DFT results

[r2SCAN] cotunnite (PbCl2) in Pnma, +2.25% biaxial strain in the (010) plane (remark: doubtful): hole effective mass (harmonic mean over directions) = 2.581 m_0
[PBE] Sn₂PbSeTe₂ in P2₁/m, #11 (remark: doubtful: the gap is so narrow that the bands may be inverted): hole effective mass (harmonic mean over directions) = 0.071 m_0
[PBE] ordered BaZr₀.₅Ti₀.₅O₃ in Amm2, #38 (remark: doubtful): hole effective mass (harmonic mean over directions) = 1.465 m_0
[r²SCAN+D3(BJ)] ZrSnSSe₃ in P3m1, #156, (0001) in-plane biaxial strain of +1.2%: hole effective mass (harmonic mean over directions) = 0.697 m_0, strain energy = 3.133 meV/atom, average of the two in-plane principal stresses (tension taken as positive) = 1.664 GPa
[PBE+D3] PbHg4S5 in Imm2, +1% biaxial strain in the (100) plane: hole effective mass (harmonic mean over directions) = 1.619 m_0
[r2SCAN] Sn₅ZnO₆ in Cm, #8: hole effective mass (harmonic mean over directions) = 0.958 m_0
[r2SCAN] gamma-copper monoiodide in F4̄3m, #216, (111) in-plane biaxial strain of -1.5%: hole effective mass (harmonic mean over directions) = 0.526 m_0, strain energy = 3.137 meV/atom, average of the two in-plane principal stresses (tension taken as positive) = -1.196 GPa [experimental value: unstrained CuI (F-43m): hole mass = 1.4 m_e (from emission band temperature shift, exciton-electron collision emission)]
[LDA] YScAl₂O₆ in P3̄m1, #164: hole effective mass (harmonic mean over directions) = 1.171 m_0
[WC] cubic rubidium tribromoplumbate in Pm3̄m, #221: hole effective mass (harmonic mean over directions) = 0.164 m_0
[PBEsol] MgZnSnO₄ in Imma, #74, (001) in-plane biaxial strain of +1% (remark: doubtful): hole effective mass (harmonic mean over directions) = 1.548 m_0
[revTPSS] NaBiF₂Cl₂ in P4mm, #99 (remark: doubtful): hole effective mass (harmonic mean over directions) = 4.000 m_0
[r2SCAN] Sr3ZrSn2O9 in Pmm2 (remark: doubtful): hole effective mass (harmonic mean over directions) = 1.685 m_0, VRH shear modulus G = 99.77 GPa, Hill-averaged Young's modulus = 249.3 GPa, Poisson's ratio (Voigt–Reuss–Hill average) = 0.249, polycrystalline longitudinal elastic wave velocity vl = 7.088 km/s
[PBE+D3] Au2SO4 in Fddd (remark: doubtful): hole effective mass (harmonic mean over directions) = 1.211 m_0
[LDA] TiWO5 in I4mm (remark: doubtful): hole effective mass (harmonic mean over directions) = 1.438 m_0
[PBE+D3(BJ)] MoSeTe in P-6m2: hole effective mass (harmonic mean over directions) = 0.782 m_0, VRH shear modulus G = 41.64 GPa, Hill-averaged Young's modulus = 99.03 GPa, second-order elastic constant C11 = 161.4 GPa, second-order elastic constant C12 = 35.09 GPa
[PBE] ordered ScIn₀.₅Ga₀.₅O₃ in Cm, #8, uniaxially strained by +0.75% along [010] (remark: doubtful): hole effective mass (harmonic mean over directions) = 1.642 m_0
[AM05] HfGeSi₂O₈ in Imm2, #44: hole effective mass (harmonic mean over directions) = 1.567 m_0
[r²SCAN+rVV10] SnSSe, 2D form, both in-plane lattice constants changed by +1.6% (remark: doubtful): hole effective mass (harmonic mean over directions) = 0.410 m_0
[r2SCAN] ordered In₀.₂₅Ga₀.₂₅Al₀.₅N in P6̄m2, #187, under an applied pressure of 4 GPa: hole effective mass (harmonic mean over directions) = 0.599 m_0
[GLLB-SC] TaNbO5 in Cm, -2.25% biaxial strain in the (001) plane, other dimensions held: hole effective mass (harmonic mean over directions) = 1.593 m_0
[PBE] ordered Ga₀.₅Al₀.₅As₀.₅Sb₀.₅ in R3m, #160 (remark: doubtful: the gap is so narrow that the bands may be inverted): hole effective mass (harmonic mean over directions) = 0.078 m_0
[PBEsol] Sc2GaAlS5O in Cm (remark: doubtful): hole effective mass (harmonic mean over directions) = 0.484 m_0
[WC] Pb3SSeTe in P3m1 (remark: doubtful): hole effective mass (harmonic mean over directions) = 0.102 m_0
[PBEsol] ordered Ga₀.₇₅Al₀.₂₅P₀.₂₅As₀.₇₅ in R3m, #160, (0001) in-plane biaxial strain of -1%: hole effective mass (harmonic mean over directions) = 0.147 m_0, strain energy = 2.453 meV/atom, average of the two in-plane principal stresses (tension taken as positive) = -1.726 GPa